Simulation summary

1. Pd3ZnIn2 (P-3m1): DFT-r2SCAN width of the spectral range with hyperbolic behavior 0.00 eV, CIELAB chroma C*ab 32, lightness L* 76, a* (+ red, − green) 22, b* value 22, lowest of the three principal plasma energies 7.94 eV
2. ZnCu2O2 (C222): a calculation of effective masses (r2SCAN on HSE06's structure, without spin-orbit coupling) avg. mh* 0.626 m₀, electron density-of-states effective mass 1.165 m₀, electron effective mass in the lightest direction 0.40 m₀, m*e along the heaviest axis 2.177 m₀, energy separation to the next conduction band at the CBM 1.56 eV, DOS effective mass md* for holes 0.86 m₀
3. MoSi2-type PdZr2: DFT-r2SCAN density 7.99 g/cc, energy above the lowest-energy combination of other phases -35 meV/atom, crystal binding energy relative to isolated atoms 5.65 eV atom⁻¹, electronic DOS g(EF) 0.61 per eV per atom; vs expt.: PdZr2 (amorphous): density = 7.84 g/cm³ (melt-spun metallic glass, nominal composition)
4. cubic perovskite CdCsF3, gap: HSE06, wavelength: 589, thickness: 500: an independent-particle absorption spectrum (r2SCAN, shifted to HSE06's gap) calculated absorption onset relative to the band gap 1.30 eV, polarization-dependent absorption edge shift 0.00 eV
5. SrCsAsO4 (Cmcm): DFT-r2SCAN static dielectric constant 11.3
6. double perovskite NbScBa2O6: r2SCAN+rVV10 average volume per atom 13.8 Å³/atom
7. BeN3Cl (P2/c): r2SCAN+rVV10 total magnetic moment per atom 0.00 μ_B/atom
8. RhRu3Ta2B4 (P1): r2SCAN, from the Fermi surface average plasma frequency ωp 1.64 eV
9. Rb2Te5 (C2/m): DFT-r2SCAN electronic contribution to the dielectric constant 11.84
10. MgGe2 (Cmcm): DFT-r2SCAN formation energy per atom 0.11 eV atom⁻¹
11. PbCaSb2Br4 (P21/m): r2SCAN+rVV10 total magnetic moment per atom 0.00 μ_B/atom
12. WAlO4 (C2/m): r2SCAN+D4 formation energy per atom -2.75 eV atom⁻¹
13. AlLuF6 (P21/m): DFT-r2SCAN density 5.99 g/cc, energy above the lowest-energy combination of other phases 62 meV/atom, crystal binding energy relative to isolated atoms 5.72 eV atom⁻¹
14. Nb2CdC (R-3m): r2SCAN+rVV10 average volume per atom 15.6 Å³/atom
15. SbTeI (C2/m): DFT-HSE06 calculated lowest direct bandgap 1.51 eV
16. NaNbMoO6 (R3): DFT-r2SCAN electronic contribution to the dielectric constant 5.10, lowest optical phonon frequency ω_opt(Γ) 85 cm-1, highest Γ-point phonon frequency including LO–TO splitting 970 cm-1, average frequency of the IR-active modes 139 cm-1
17. Ni6Co6CeB6 (R-3m): DFT-PBEsol average linear CTE at room temperature from full quasi-harmonic PBEsol calculations 8.0 ×10⁻⁶ K⁻¹, absolute ratio of negative- to positive-Grüneisen mode contributions to thermal expansion at room temperature (PBEsol) 0.0 %
18. Ti2PN (P63/mmc): DFT-r2SCAN density 4.81 g/cc, energy above the lowest-energy combination of other phases 59 meV/atom, crystal binding energy relative to isolated atoms 5.96 eV atom⁻¹, electronic DOS g(EF) 0.21 per eV per atom
19. HgPbCaF6 (P3m1): DFT-r2SCAN formation energy per atom -2.79 eV atom⁻¹
20. SnTl4Te3 (I4/mcm): r2SCAN+rVV10 density 8.58 g/cc, energy above the lowest-energy combination of other phases -2 meV/atom, crystal binding energy relative to isolated atoms 2.86 eV atom⁻¹; vs expt.: density = 8.65 g/cm³ (tetragonal, calculated from lattice parameters, X-ray density)
21. TaO2(ClO2) (Cc): r2SCAN+rVV10 static dielectric constant 50.1
22. IrY2 (Pbcm): DFT-r2SCAN total magnetic moment per atom 0.00 μ_B/atom
23. Cd4Mn2Ba3Sb6 (C2/m): r2SCAN+rVV10 average volume per atom 31.3 Å³/atom
24. TaNa3O4 (P2/c): DFT-HSE06 calculated lowest direct bandgap 6.36 eV
25. MgS3 (Fdd2): DFT-HSE06 calculated lowest direct bandgap 2.35 eV
26. NaLaS2 (I41/amd): DD-r2SCANH with spin-orbit coupling calculated Eg 3.92 eV
27. AuLiAs2I8 (C2): DFT-r2SCAN density 4.98 g/cc, energy above the lowest-energy combination of other phases 35 meV/atom, crystal binding energy relative to isolated atoms 2.08 eV atom⁻¹
28. NaScS2O8 (P3): DFT-HSE06 calculated lowest direct bandgap 6.73 eV
29. V4Nb5S (Amm2): DFT-r2SCAN formation energy per atom -0.19 eV atom⁻¹
30. SnAgBa (P63/mmc): r2SCAN+rVV10 density 6.24 g/cc, energy above the lowest-energy combination of other phases 72 meV/atom, crystal binding energy relative to isolated atoms 3.48 eV atom⁻¹, electronic DOS g(EF) 1.04 per eV per atom
31. rock-salt SrO: DFT-r2SCAN calculated Eg 3.80 eV; vs expt.: band gap = 5.7 eV
32. AgMgSb (I-4c2), temperature: 600: PET-OMAD, anharmonic (SCPH), on a structure that the potential relaxed and DFT didn't static ω_min in the supercell (SCPH, ML potential, T = 600 K) 11 cm-1, lowest static phonon frequency among unit-cell-doubling modes at 600 K from SCPH using a machine-learning interatomic potential 24 cm-1, static frequency of the lowest Γ-point optical phonon at 600 K from SCPH with a machine-learned potential 11 cm-1, anharmonicity score σ^A with quantum zero-point fluctuations at 600 K from SCPH using an MLIP 0.45, MLIP-based SCPH volume V at T = 600 K 22.69 Å³/atom, MLIP-based SCPH lattice vibrational free energy at 600 K -206.4 meV/atom